Simulation summary

Task: estimate the rev-vdW-DF2 result for the reaction Rh(acac)(cod)* + O* → Rh(cyclo[CH2CH2CHCHCH2CHCHCH])(acac)* + OH* on Rh(111) precovered with 7.6 O per nm² (1.57 nm² cell, acac: acetylacetonate, cod: 1,5-cyclooctadiene) (remark: this method missed its lab check on clean surfaces' barriers; the layer rearranges into a higher form than its reference, and a lower one may exist; the layer has a lower arrangement that the search missed; the search may have missed a lower arrangement of the layer).
Answer: reaction barrier referenced to the separately adsorbed reactants 1.82 eV

Task: estimate the rev-vdW-DF2 result for the reaction Ru(acac)2(CO)2* + O* → Ru(acac)2(CO)* + CO2* on Ru(0001) precovered with 7.5 O per nm² (1.59 nm² cell, acac: acetylacetonate) (remark: this method missed its lab check on clean surfaces' barriers; only an estimate, as no saddle converged).
Answer: reaction barrier referenced to the separately adsorbed reactants 1.78 eV

Q: What does r2SCAN+rVV10//rev-vdW-DF2 give for the surface reaction CH2(ads) + O(ads) → CH(ads) + OH(ads) on Ir(100) (remark: the same calculation in rev-vdW-DF2 missed its lab check; a lower minimum lies just before the saddle)?
A: The reaction barrier referenced to the separately adsorbed reactants is 0.56 eV.

Q: What does r2SCAN+rVV10//rev-vdW-DF2 give for ZrHF3* + H* ⟶ ZrF3* + H2* on the Al-terminated (110) slab of ZrAl3 in the D0₂₃ structure (remark: the same calculation in rev-vdW-DF2 missed its lab check; the saddle is mainly another motion than the bond's breaking)?
A: The reaction barrier referenced to the separately adsorbed reactants is 1.47 eV.